First-principles data

| Formula | Symmetry | Theory | Calculated band gap [eV] | experimental value |
|---|---|---|---|---|
| cubic indium metal (In) | #223 | GGA-PBEsol | 0.00 | In (phase not stated): band gap = 0 eV (a metal, no gap) |
| rhombohedral Sb₂ScAlO₆ | #160 | HSE06 hybrid DFT | 4.42 | - |